| Compound | Space group | Theory | Cell volume per atom [Å3/atom] |
|---|---|---|---|
| V2Au | I4/mmm | GGA-PBEsol | 14.3 |